According to r²SCAN, HoO2PmTe (#11) has a mean Bader charge (Pm) of 2.07 e, a mean Bader charge (Ho) of 2.08 e, a mean Bader charge (O) of -1.41 e and a mean Bader charge (Te) of -1.33 e.
According to r²SCAN, CaLaRhAu intermetallic (#38) has a mean Bader charge (Ca) of 1.37 e, a mean Bader charge (La) of 1.37 e, a mean Bader charge (Rh) of -1.37 e and a mean Bader charge (Au) of -1.36 e.
According to r²SCAN, potassium hexafluoroplatinate(V) (#148) has a mean Bader charge (K) of 0.93 e, a mean Bader charge (Pt) of 2.29 e and a mean Bader charge (F) of -0.54 e.
According to r2SCAN+rVV10, CdGa2I6 (cadmium gallium iodide) (#146) has a mean Bader charge (Cd) of 0.90 e, a mean Bader charge (Ga) of 0.74 e and a mean Bader charge (I) of -0.40 e.
According to r²SCAN, Pd2Au6Bi (C2/m) has a mean Bader charge (Pd) of -0.04 e, a mean Bader charge (Au) of -0.12 e and a mean Bader charge (Bi) of 0.78 e.
According to r²SCAN, BaMg4Au2 intermetallic (#136) has a mean Bader charge (Ba) of 1.23 e, a mean Bader charge (Mg) of 1.21 e and a mean Bader charge (Au) of -3.03 e.
According to r²SCAN, Cu2HfTe2Se (C2/m) has a mean Bader charge (Cu) of 0.16 e, a mean Bader charge (Hf) of 1.86 e, a mean Bader charge (Te) of -0.63 e and a mean Bader charge (Se) of -0.93 e.
According to r²SCAN, Ca3OSi (#74) has a mean Bader charge (Ca) of 1.37 e, a mean Bader charge (Si) of -2.55 e and a mean Bader charge (O) of -1.55 e.
According to r2SCAN+rVV10, NaAgPuSe3 (sodium silver plutonium selenide) (#63) has a mean Bader charge (Na) of 0.88 e, a mean Bader charge (Ag) of 0.14 e, a mean Bader charge (Pu) of 1.79 e and a mean Bader charge (Se) of -0.94 e.
At the r²SCAN level, MnCu5Ge2 (manganese copper germanide) (#123) shows a mean Bader charge (Mn) of 0.66 e, a mean Bader charge (Cu) of -0.03 e and a mean Bader charge (Ge) of -0.26 e.
According to r²SCAN, AgS2ScSeSn (#63) has a mean Bader charge (Ag) of 0.29 e, a mean Bader charge (Sc) of 1.87 e, a mean Bader charge (Sn) of 1.01 e, a mean Bader charge (Se) of -0.99 e and a mean Bader charge (S) of -1.09 e.
At the r²SCAN level, NiPdCu4 intermetallic (#123) shows a mean Bader charge (Ni) of -0.05 e, a mean Bader charge (Pd) of -0.29 e and a mean Bader charge (Cu) of 0.08 e.
According to r²SCAN, Sr2NiIn2Sn4 intermetallic (#139) has a mean Bader charge (Sr) of 1.30 e, a mean Bader charge (Ni) of -0.42 e, a mean Bader charge (In) of -0.11 e and a mean Bader charge (Sn) of -0.49 e.
According to r2SCAN+rVV10, BrH2O2Y (#11) has a mean Bader charge (Y) of 2.27 e, a mean Bader charge (O) of -1.35 e, a mean Bader charge (H) of 0.58 e and a mean Bader charge (Br) of -0.75 e.
At the r2SCAN+U level, MgO13P3V3 (#4) shows a mean Bader charge (Mg) of 1.80 e, a mean Bader charge (V) of 2.02 e, a mean Bader charge (P) of 3.89 e and a mean Bader charge (O) of -1.50 e.
At the r2SCAN+U level, AtFeNa2O6 (#14) shows a mean Bader charge (Na) of 0.89 e, a mean Bader charge (Fe) of 2.00 e, a mean Bader charge (At) of 3.28 e and a mean Bader charge (O) of -1.17 e.
According to r2SCAN+U+rVV10, CoC8O4F4·4H2O (#2) has a mean Bader charge (Co) of 1.48 e, a mean Bader charge (H) of 0.63 e, a mean Bader charge (C) of 0.77 e, a mean Bader charge (O) of -1.25 e and a mean Bader charge (F) of -0.68 e.
According to r²SCAN, ordered ScTe0.5Se0.5 (#187) has a mean Bader charge (Sc) of 1.50 e, a mean Bader charge (Te) of -1.46 e and a mean Bader charge (Se) of -1.54 e.
At the r²SCAN level, ScCuAg2 intermetallic (#119) shows a mean Bader charge (Sc) of 1.60 e, a mean Bader charge (Cu) of -0.41 e and a mean Bader charge (Ag) of -0.59 e.
According to r²SCAN, avogadrite (potassium borofluoride) (#62) has a mean Bader charge (K) of 0.93 e, a mean Bader charge (B) of 2.52 e and a mean Bader charge (F) of -0.86 e.
At the r²SCAN level, caesium metaborate (#167) shows a mean Bader charge (Cs) of 0.88 e, a mean Bader charge (B) of 2.40 e and a mean Bader charge (O) of -1.64 e.
At the r²SCAN level, Ti5NbSn2 intermetallic (#115) shows a mean Bader charge (Ti) of 0.72 e, a mean Bader charge (Nb) of -0.36 e and a mean Bader charge (Sn) of -1.63 e.
At the r²SCAN level, NbV2Pt intermetallic (#131) shows a mean Bader charge (Nb) of 0.76 e, a mean Bader charge (V) of 0.73 e and a mean Bader charge (Pt) of -2.23 e.
At the r²SCAN level, Sc6MnAl2 intermetallic (#189) shows a mean Bader charge (Sc) of 1.20 e, a mean Bader charge (Mn) of -2.79 e and a mean Bader charge (Al) of -2.21 e.
According to r²SCAN, Ti3Co5P4 (titanium cobalt phosphide) (#6) has a mean Bader charge (Ti) of 1.46 e, a mean Bader charge (Co) of -0.03 e and a mean Bader charge (P) of -1.07 e.
At the r²SCAN level, SmNiZn intermetallic (#189) shows a mean Bader charge (Sm) of 1.34 e, a mean Bader charge (Ni) of -1.01 e and a mean Bader charge (Zn) of -0.34 e.
According to r²SCAN, Mg2WRh3 intermetallic (#123) has a mean Bader charge (Mg) of 1.58 e, a mean Bader charge (W) of 0.86 e and a mean Bader charge (Rh) of -1.34 e.
At the r2SCAN+rVV10 level, Br4I2K2Pt (#139) shows a mean Bader charge (K) of 0.87 e, a mean Bader charge (Pt) of 0.49 e, a mean Bader charge (I) of -0.28 e and a mean Bader charge (Br) of -0.42 e.
According to r²SCAN, Ba5InSi2 (barium indium silicide) (#140) has a mean Bader charge (Ba) of 1.05 e, a mean Bader charge (In) of -2.01 e and a mean Bader charge (Si) of -1.62 e.
According to r²SCAN, La3AuGa3 (C2/m) has a mean Bader charge (La) of 1.38 e, a mean Bader charge (Au) of -1.34 e and a mean Bader charge (Ga) of -0.93 e.
According to r²SCAN, Co3Rh2 (Immm) has a mean Bader charge (Co) of 0.29 e and a mean Bader charge (Rh) of -0.43 e.
At the r²SCAN level, Mg2Al3VS8 (R-3m) shows a mean Bader charge (Mg) of 1.68 e, a mean Bader charge (Al) of 2.37 e, a mean Bader charge (V) of 1.59 e and a mean Bader charge (S) of -1.51 e.